DFT results

Calculations on the wet-etch step in which aqueous HF2⁻ breaks the Si-H bond of SiGe (modeled as the cluster Si(GeH3)(SiH3)(OH)-H) (3 further explicit waters, etchant at 1 mol/L, associative path) with ωB97M-V/SMD//B3LYP-D4 (remark: this method missed its lab check) yield a reactant complex (RC) electronic energy relative to infinitely separated reactants of -35.9 kJ mol⁻¹, an E_el(TS1, Si-F formation) − E_el(separated reactants) of -17.3 kJ mol⁻¹, an electronic energy change on forming the intermediate adduct from the isolated reactants of -27.9 kJ mol⁻¹, a ΔE_el(TS2, Si–H cleavage + H transfer) vs. separated reactants of -1.5 kJ mol⁻¹ and an electronic energy of the post-reaction complex with respect to the separated reactants of -101.0 kJ mol⁻¹.

Calculations on the oxidation of the Si-Si bond in the silicon cluster model SiH2(SiH3)-SiH3 by H2O2 in aqueous solution (3 further explicit waters, etchant at 1 mol/L, multistep oxidation) with ωB97M-V/SMD//B3LYP-D4 (remark: this method missed its lab check) yield a reactant complex (RC) electronic energy relative to infinitely separated reactants of -19.3 kJ mol⁻¹, an electronic energy of the first transition structure (Si–O formation accompanied by 2 H transfers) measured from the reactants at infinite separation of 63.1 kJ mol⁻¹, an electronic energy of the intermediate relative to the separated reactants (with the bond whole) of 57.5 kJ/mol, an electronic energy of the second transition state relative to the separated reactants (Si-O forms, Si-Si breaks, O-O breaks and H transfer) of 82.8 kJ/mol and an electronic energy of the post-reaction complex with respect to the separated reactants of -520.0 kJ mol⁻¹.

With ωB97M-V/SMD//B3LYP-D4, we obtain for the aqueous cleavage of the Si-N bond of SiCl(OH)2-NHSiH3 (a cluster model of nitride with leftover Cl) by acid hydrolysis with H3O⁺ (3 further explicit waters, etchant at 1 mol/L, associative path) (remark: this method missed its lab check) a reactant complex (RC) electronic energy relative to infinitely separated reactants of -36.5 kJ mol⁻¹, an E_el(TS1, Si-O formation) − E_el(separated reactants) of -21.2 kJ mol⁻¹, a first-intermediate (adduct) electronic energy relative to the free reactants of -53.3 kJ mol⁻¹, an electronic energy of the second transition state (hydrogen transfer) with respect to the isolated reactants of -35.2 kJ mol⁻¹, an electronic energy of the adduct intermediate IM2 with respect to the separated reactants of -71.3 kJ mol⁻¹ and an electronic energy ΔE of the third TS (rupture of the Si–N bond) measured from the isolated reactants of -34.5 kJ mol⁻¹.

Calculations on the aqueous-phase scission of the Si-C linkage by OH⁻ in the SiF3-CH3 cluster representing an organosilicate low-κ dielectric (6 further explicit waters, etchant at 1 mol/L, associative path) with ωB97M-V/SMD//B3LYP-D4 (remark: this method missed its lab check) yield a reactant complex (RC) electronic energy relative to infinitely separated reactants of -14.9 kJ mol⁻¹, a ΔE_el(separated reactants → TS1, Si–O formation + H transfer) of -8.7 kJ mol⁻¹, an electronic energy change on forming the intermediate adduct from the isolated reactants of -117.3 kJ mol⁻¹, an electronic energy of the second transition state relative to the separated reactants (Si-O forms, Si-C breaks and H transfer) of 30.2 kJ/mol and an electronic energy of the post-reaction complex with respect to the separated reactants of -209.5 kJ mol⁻¹.

With ωB97M-V/SMD//B3LYP-D4, we obtain for the Si-Si dimer bond cleavage step of silicon etching by aqueous OH⁻ (modeled at SiH-Si in a cage of nine Si atoms cut from Si(100) and capped with H) (3 further explicit waters, etchant at 1 mol/L, associative path) (remark: this method missed its lab check) a reactant complex (RC) electronic energy relative to infinitely separated reactants of -24.8 kJ mol⁻¹, an E_el(TS1, Si-O formation) − E_el(separated reactants) of -20.1 kJ mol⁻¹, a first-intermediate (adduct) electronic energy relative to the free reactants of -39.7 kJ mol⁻¹, an electronic energy of TS2 (Si–Si bond cleavage) relative to separated reactants of -21.9 kJ mol⁻¹, an electronic energy of IM2 (bond cleaved, new group attached to the centre) with respect to the isolated reactants of -58.8 kJ mol⁻¹ and an electronic energy of TS3 (H transfer) relative to the separated reactants of -32.7 kJ mol⁻¹.

Calculations on the aqueous cleavage of the Si-O bond of Si(OSiH3)2(CH3)-OSiH3 (a cluster model of a low-k organosilicate) by HO2⁻ (keeping its O-O bond) (3 further explicit waters, etchant at 1 mol/L, associative path) with ωB97M-V/SMD//B3LYP-D4 (remark: this method missed its lab check) yield a reactant complex (RC) electronic energy relative to infinitely separated reactants of -31.3 kJ mol⁻¹, an E_el(TS1, Si-O formation) − E_el(separated reactants) of -16.6 kJ mol⁻¹, an electronic energy change on forming the intermediate adduct from the isolated reactants of -57.7 kJ mol⁻¹, a ΔE(TS2, Si–O cleavage) relative to separated reactants of -10.3 kJ mol⁻¹ and an electronic energy of the post-reaction complex with respect to the separated reactants of -46.1 kJ mol⁻¹.

Calculations on the aqueous cleavage of the Si-N bond of Si(NH2)3-NHBH2 (a cluster model of SiBN) by acid hydrolysis with H3O⁺ (3 further explicit waters, etchant at 1 mol/L, associative path) with ωB97M-V/SMD//B3LYP-D4 (remark: this method missed its lab check) yield a reactant complex (RC) electronic energy relative to infinitely separated reactants of -86.5 kJ mol⁻¹, an E_el(TS1, Si-O formation) − E_el(separated reactants) of -76.5 kJ mol⁻¹, a first-intermediate (adduct) electronic energy relative to the free reactants of -102.3 kJ mol⁻¹, a ΔE_elec of transition state TS2 (3-fold H transfer) vs. separated reactants of -67.9 kJ mol⁻¹, an electronic energy of the adduct intermediate IM2 with respect to the separated reactants of -168.3 kJ mol⁻¹ and an electronic energy of the third transition state relative to the separated reactants (Si-O forms and 2 H transfers) of -93.7 kJ/mol.

Calculations on the cleavage of the Si–C bond in Si(OH)3-CH2SiH3 (model cluster for SiC or SiCO) by aqueous OH⁻ (no further explicit waters, etchant at 1 mol/L, associative path) with ωB97M-V/SMD//B3LYP-D4 (remark: this method missed its lab check; with so few waters the separated reactants lie too high, so the etchant seems too reactive) yield a reactant complex (RC) electronic energy relative to infinitely separated reactants of -82.3 kJ mol⁻¹, an E_el(TS1, Si-O formation) − E_el(separated reactants) of -32.6 kJ mol⁻¹, an electronic energy change on forming the intermediate adduct from the isolated reactants of -66.7 kJ mol⁻¹, an electronic energy of TS2 (Si-C bond cleavage and H transfer) relative to the separated reactants of 0.7 kJ mol⁻¹ and an electronic energy of the post-reaction complex with respect to the separated reactants of -153.5 kJ mol⁻¹.

Calculations on aqueous-phase Si–N bond breaking by HF in silicon nitride modeled by the Si(NHSiH3)(OH)2-NHSiH3 cluster (3 further explicit waters, etchant at 1 mol/L, associative path) with ωB97M-V/SMD//B3LYP-D4 (remark: this method missed its lab check) yield a reactant complex (RC) electronic energy relative to infinitely separated reactants of -30.9 kJ mol⁻¹, an E_el(TS1, Si-F formation) − E_el(separated reactants) of -15.3 kJ mol⁻¹, a first-intermediate (adduct) electronic energy relative to the free reactants of -82.7 kJ mol⁻¹, an electronic energy of the adduct intermediate IM2 with respect to the separated reactants of -83.3 kJ mol⁻¹, a ΔE(TS2, Si–N cleavage) relative to separated reactants of -66.9 kJ mol⁻¹ and an electronic energy of the post-reaction complex with respect to the separated reactants of -87.2 kJ mol⁻¹.

Calculations on aqueous Ge-Si scission with OH⁻ as the etching species (Ge(SiH3)F2-SiH3 cluster for SiGe) (3 further explicit waters, etchant at 1 mol/L, associative path) with ωB97M-V/SMD//B3LYP-D4 (remark: this method missed its lab check) yield a reactant complex (RC) electronic energy relative to infinitely separated reactants of -46.6 kJ mol⁻¹, an electronic energy change on forming the intermediate adduct from the isolated reactants of -122.4 kJ mol⁻¹, an electronic energy of TS2 (Ge-Si bond cleavage and H transfer) relative to the separated reactants of 25.5 kJ mol⁻¹ and an electronic energy of the post-reaction complex with respect to the separated reactants of -148.7 kJ mol⁻¹.

With ωB97M-V/SMD//B3LYP-D4, we obtain for Si-Si bond hydrolysis (Si cluster model: Si(SiH3)2(OH)-SiH3, assisting ion: F⁻, solvent: water) (3 further explicit waters, etchant at 1 mol/L, direct path with no adduct) (remark: this method missed its lab check) a reactant complex (RC) electronic energy relative to infinitely separated reactants of -48.3 kJ mol⁻¹, an electronic energy of the first transition state relative to the separated reactants (Si-O forms, Si-Si breaks and H transfer) of 26.5 kJ/mol, an E_el(INT, bond broken, new group on the center) − E_el(separated reactants) of 6.3 kJ mol⁻¹, an electronic energy of the second transition state (hydrogen transfer) with respect to the isolated reactants of 22.0 kJ mol⁻¹ and an electronic energy of the post-reaction complex with respect to the separated reactants of -124.0 kJ mol⁻¹.

Calculations on the aqueous cleavage of the Si-Cl bond of SiH3-Cl by acid hydrolysis with H3O⁺ (3 further explicit waters, etchant at 1 mol/L, associative path) with ωB97M-V/SMD//B3LYP-D4 (remark: this method missed its lab check; probably too high, as the hydronium must stay beside the bond) yield a reactant complex (RC) electronic energy relative to infinitely separated reactants of -16.4 kJ mol⁻¹, an electronic energy change on forming the intermediate adduct from the isolated reactants of -14.2 kJ mol⁻¹, an electronic energy of TS2 (Si-Cl bond cleavage and H transfer) relative to the separated reactants of 8.1 kJ mol⁻¹ and an electronic energy of the post-reaction complex with respect to the separated reactants of -10.2 kJ mol⁻¹.

With ωB97M-V/SMD//B3LYP-D4, we obtain for the H3PO4-aided aqueous reaction of water with the SiO2 model cluster Si(OH)2F-OSiH3 that breaks the Si–O bond (3 further explicit waters, etchant at 1 mol/L, associative path) (remark: this method missed its lab check) a reactant complex (RC) electronic energy relative to infinitely separated reactants of -47.2 kJ mol⁻¹, an E_el(TS1, Si-O formation) − E_el(separated reactants) of -19.0 kJ mol⁻¹, a first-intermediate (adduct) electronic energy relative to the free reactants of -27.1 kJ mol⁻¹, an electronic energy of the second transition state (hydrogen transfer) with respect to the isolated reactants of -11.6 kJ mol⁻¹, an electronic energy of the adduct intermediate IM2 with respect to the separated reactants of -24.0 kJ mol⁻¹ and an electronic energy of TS3 (H transfer) relative to the separated reactants of -7.8 kJ mol⁻¹.

With ωB97M-V/SMD//B3LYP-D4, we obtain for the aqueous cleavage of the Si-H bond of Si(SiH3)(PH2)(OH)-H (a cluster model of silicon with phosphorus) by OH⁻ (3 further explicit waters, etchant at 1 mol/L, associative path) (remark: this method missed its lab check) a reactant complex (RC) electronic energy relative to infinitely separated reactants of -76.5 kJ mol⁻¹, a ΔE_el(separated reactants → TS1, Si–O formation + H transfer) of -36.6 kJ mol⁻¹, a first-intermediate (adduct) electronic energy relative to the free reactants of -71.3 kJ mol⁻¹, a ΔE(TS2, Si–H cleavage) relative to separated reactants of -22.7 kJ mol⁻¹, an electronic energy of IM2 (bond cleaved, new group attached to the centre) with respect to the isolated reactants of -41.2 kJ mol⁻¹ and an electronic energy of TS3 (H transfer) relative to the separated reactants of -37.4 kJ mol⁻¹.

Calculations on aqueous Si-O scission with HF2⁻ as the etching species (Si(OH)F2-OSiH3 cluster for SiO2) (6 further explicit waters, etchant at 1 mol/L, associative path) with ωB97M-V/SMD//B3LYP-D4 (remark: this method missed its lab check) yield a reactant complex (RC) electronic energy relative to infinitely separated reactants of -37.9 kJ mol⁻¹, an E_el(TS1, Si-F formation) − E_el(separated reactants) of -27.6 kJ mol⁻¹, a first-intermediate (adduct) electronic energy relative to the free reactants of -63.5 kJ mol⁻¹, an electronic energy of the second transition state relative to the separated reactants (Si-F forms and H transfer) of -29.8 kJ/mol, an electronic energy of the adduct intermediate IM2 with respect to the separated reactants of -67.9 kJ mol⁻¹ and an electronic energy of TS3 (H transfer) relative to the separated reactants of -66.9 kJ mol⁻¹.

Calculations on Si–Si bond rupture in aqueous medium with F⁻ as the etching species (silicon represented by the cluster SiH2(OH)–SiH(SiH3)2) (3 further explicit waters, etchant at 1 mol/L, associative path) with ωB97M-V/SMD//B3LYP-D4 (remark: this method missed its lab check) yield a reactant complex (RC) electronic energy relative to infinitely separated reactants of -48.1 kJ mol⁻¹, an E_el(TS1, Si-F formation) − E_el(separated reactants) of -37.1 kJ mol⁻¹, a first-intermediate (adduct) electronic energy relative to the free reactants of -44.5 kJ mol⁻¹, an electronic energy of TS2 (Si–Si bond cleavage) relative to separated reactants of -43.3 kJ mol⁻¹, an electronic energy of IM2 (bond cleaved, new group attached to the centre) with respect to the isolated reactants of -52.5 kJ mol⁻¹ and an electronic energy of TS3 (H transfer) relative to the separated reactants of -29.4 kJ mol⁻¹.